DFT results

## (110)-oriented monoclinic In2Se3 surface [Cc], Se-terminated, with Se and In beneath and, on the other side, Se-terminated, with In beneath
r²SCAN+rVV10 results
mean surface energy: 0.55 J/m²
mean tensile surface stress averaged over directions: 0.2 N/m

## (10-11)-oriented rhombohedral MnYBa3S6 surface [R-3c], S-terminated, with BaY beneath and, on the other side, Ba-terminated, with S beneath
r²SCAN+rVV10 results
mean surface energy: 0.82 J/m²
mean tensile surface stress averaged over directions: 0.5 N/m

## (011)-oriented orthorhombic GaIrRuY2 surface [Imm2], terminated by half a plane of Ga, with Ir beneath and, on the other side, terminated by half a plane of Ga, with Ru beneath
DFT-r2SCAN results
mean surface energy: 1.51 J/m²
mean tensile surface stress averaged over directions: 0.7 N/m

## (110)-oriented orthorhombic AlZnNb surface [Imma], ZnAl-terminated, with Nb beneath and, on the other side, Nb-terminated, with ZnAl beneath
DFT-r2SCAN results
mean surface energy: 2.43 J/m²
mean tensile surface stress averaged over directions: 2.5 N/m

## (1-21)-oriented triclinic NiCu4Si2S7 surface [P1], terminated by 5 S (out of 7 S), with Cu4NiSi2 beneath and, on the other side, terminated by 2 S (out of 7 S), with Cu4NiSi2 beneath
DFT-r2SCAN results
mean surface energy: 0.69 J/m²
mean tensile surface stress averaged over directions: 0.0 N/m

## (101)-oriented tetragonal AlPd4MgSc2 surface [P4/mmm], terminated by half a plane of Pd, with 2 Sc, 2 Pd and MgAl beneath and, on the other side, terminated by half a plane of Pd, with MgAl, 2 Pd and 2 Sc beneath
DFT-r2SCAN results
mean surface energy: 1.49 J/m²
mean tensile surface stress averaged over directions: 1.4 N/m

## (01-12)-oriented rhombohedral C12H24INaO6 surface [R-3], terminated by 2 H (out of H3C), with H (out of H2C2O), C, C (out of HC), H and NaO2I beneath and, on the other side, H-terminated, with H, H (out of HC), HC2O (out of H2C2O), O, H, HC (out of H3C) and H beneath
r²SCAN+rVV10 results
mean surface energy: 0.24 J/m²
filled surface states above valence top: 0.48 eV
empty surface states below conduction bottom: 0.68 eV
mean tensile surface stress averaged over directions: 0.2 N/m

## (110)-oriented C15 Al2Y surface, Al-terminated, with YAl beneath and, on the other side, YAl-terminated, with Al beneath
DFT-r2SCAN results
mean surface energy: 1.51 J/m²
mean tensile surface stress averaged over directions: 0.9 N/m

## (112)-oriented tetragonal ZnAg2SiTe4 surface [I-4], Te-terminated, with 2 Te beneath and, on the other side, Te-terminated, with Ag2ZnSi beneath
r²SCAN+rVV10 results
mean surface energy: 0.53 J/m²
mean tensile surface stress averaged over directions: -0.1 N/m

## (0001)-oriented hexagonal AlPdTi surface [P6_3/mmc], terminated by half a plane of Ti, with PdAl beneath
DFT-r2SCAN results
mean surface energy: 1.58 J/m²
mean tensile surface stress averaged over directions: 1.0 N/m

## YRh4Ga2Al [R-3m], (10-11) surface, ending in Rh over Al and, on the other side, ending in Ga over Rh
DFT-r2SCAN results
mean surface energy: 1.87 J/m²
mean tensile surface stress averaged over directions: 1.9 N/m

## (111)-oriented Heusler AlZrPd2 surface [Fm-3m], Pd-terminated, with Al beneath and, on the other side, Zr-terminated, with Pd beneath
DFT-r2SCAN results
mean surface energy: 1.79 J/m²
mean tensile surface stress averaged over directions: 3.3 N/m

## (001)-oriented tetragonal Mn3Ge5 surface [P-4n2], MnGe2-terminated, with Mn beneath and, on the other side, Mn-terminated, with 2 Ge beneath
DFT-r2SCAN results
mean surface energy: 1.06 J/m²
mean tensile surface stress averaged over directions: 0.0 N/m

## (100)-oriented orthorhombic Ti3HfN surface [Pmn2_1], HfTiN-terminated, with 2 Ti beneath and, on the other side, terminated by 2 Ti, with HfTiN beneath
DFT-r2SCAN results
mean surface energy: 2.44 J/m²
mean tensile surface stress averaged over directions: 2.1 N/m

## Y3Mg3RhPtCu [P-6], (11-20) surface, ending in half a plane of Mg over 2 Y and, on the other side, ending in half a plane of Mg over 2 Mg
DFT-r2SCAN results
mean surface energy: 1.18 J/m²
mean tensile surface stress averaged over directions: 1.4 N/m

## (110)-oriented η-Al2NiTi3N surface, terminated by half a plane of Al, with 2 Ti beneath and, on the other side, terminated by half a plane of Al, with Ti2NiAl2N beneath
DFT-r2SCAN results
mean surface energy: 2.47 J/m²
mean tensile surface stress averaged over directions: 1.8 N/m

## (111)-oriented CsCl-type NiMn surface, Ni-terminated, with Mn beneath and, on the other side, Mn-terminated, with Ni beneath
DFT-r2SCAN results
mean surface energy: 2.28 J/m²
mean tensile surface stress averaged over directions: 2.4 N/m

## Ba2MgBi2 [Cmc21], (021) surface, ending in half a plane of BaBi over Mg and, on the other side, ending in half a plane of BaBi over BaBi and Ba
r²SCAN+rVV10 results
mean surface energy: 0.68 J/m²
mean tensile surface stress averaged over directions: 0.0 N/m

## (021)-oriented orthorhombic ZrSe5 surface [Cmcm], terminated by 2 Se, with Se beneath and, on the other side, Se-terminated, with Se and Se beneath
r²SCAN+rVV10 results
mean surface energy: 0.30 J/m²
mean tensile surface stress averaged over directions: 0.3 N/m

## (001)-oriented tetragonal ordered ZnSe0.2S0.8 surface [I-4m2], terminated by half a plane of Zn, with S, Zn, S, Zn, S, Zn and Se beneath and, on the other side, terminated by half a plane of Zn, with S, Zn and Se beneath
DFT-r2SCAN results
mean surface energy: 0.77 J/m²
mean tensile surface stress averaged over directions: -0.4 N/m

## (110)-oriented tetragonal Ga3Ca5 surface [I4/mcm], terminated by half a plane of Ga, with 2 Ca beneath and, on the other side, terminated by half a plane of Ga, with Ca4Ga2 beneath
DFT-r2SCAN results
mean surface energy: 0.81 J/m²
mean tensile surface stress averaged over directions: -0.1 N/m

## (100)-oriented tetragonal Al10Cr2Ca surface [P4/nmm], terminated by half a plane of Al, with 4 Al, CrAl, CrAl, 4 Al, 4 Al, Ca2Cr2Al2, 4 Al, 4 Al, CrAl, CrAl, 4 Al, 4 Al and Ca2Cr2Al2 beneath and, on the other side, terminated by half a plane of Al, with Ca2Cr2Al2, 4 Al, 4 Al, CrAl, CrAl, 4 Al, 4 Al, Ca2Cr2Al2, 4 Al and 4 Al beneath
DFT-r2SCAN results
mean surface energy: 1.29 J/m²
mean tensile surface stress averaged over directions: 0.4 N/m

## (001)-oriented monoclinic Bi2Ba surface [P2_1/m], terminated by half a plane of Ba, with Bi beneath
r²SCAN+rVV10 results
mean surface energy: 0.69 J/m²
mean tensile surface stress averaged over directions: 0.1 N/m

## (11-21)-oriented hexagonal InCuNd surface [P-62m], terminated by half a plane of CuIn, with Nd beneath and, on the other side, terminated by half a plane of CuIn, with 2 Cu beneath
DFT-r2SCAN results
mean surface energy: 1.14 J/m²
mean tensile surface stress averaged over directions: 0.9 N/m

## Sc3RuGa2 [P4/mmm], (100) surface, ending in 3 Sc over RuGa2 and, on the other side, ending in RuGa2 over 3 Sc
DFT-r2SCAN results
mean surface energy: 1.93 J/m²
mean tensile surface stress averaged over directions: 1.1 N/m

## HfNiGa [P-62m], (10-10) surface, ending in half a plane of HfNiGa over Ga
DFT-r2SCAN results
mean surface energy: 2.31 J/m²
mean tensile surface stress averaged over directions: 1.5 N/m

## Hf2ZrPtAu2Al3 [Amm2], (010) surface, ending in half a plane of Al over Au and, on the other side, ending in half a plane of Al over ZrPtAl
DFT-r2SCAN results
mean surface energy: 2.08 J/m²
mean tensile surface stress averaged over directions: 1.8 N/m

## Sc2MgZr [P4/mmm], (101) surface, ending in Sc over Mg and, on the other side, ending in Zr over Sc
DFT-r2SCAN results
mean surface energy: 1.38 J/m²
mean tensile surface stress averaged over directions: 1.1 N/m

## (10-11)-oriented rhombohedral CdRb4Br6 surface [R-3c], Br-terminated, with 2 Rb beneath and, on the other side, Rb-terminated, with Br beneath
r²SCAN+rVV10 results
mean surface energy: 0.27 J/m²
filled surface states above valence top: 0.27 eV
mean tensile surface stress averaged over directions: 0.1 N/m

## LaIrGe3 [I4mm], (001) surface, ending in half a plane of Ge over 2 Ge and, on the other side, ending in half a plane of Ge over La
DFT-r2SCAN results
mean surface energy: 1.55 J/m²
mean tensile surface stress averaged over directions: 1.4 N/m

## (110)-oriented orthorhombic SnScAgS4 surface [Imma], terminated by half a plane of Ag, with 2 S beneath
DFT-r2SCAN results
mean surface energy: 0.47 J/m²
filled surface states above valence top: 0.14 eV
mean tensile surface stress averaged over directions: 0.8 N/m

## (101)-oriented tetragonal Mn2Ba2OSe2F2 surface [I4/mmm], terminated by half a plane of Se, with Mn beneath and, on the other side, terminated by half a plane of Se, with F beneath
DFT-r2SCAN results
mean surface energy: 0.66 J/m²
filled surface states above valence top: 0.12 eV
mean tensile surface stress averaged over directions: 0.1 N/m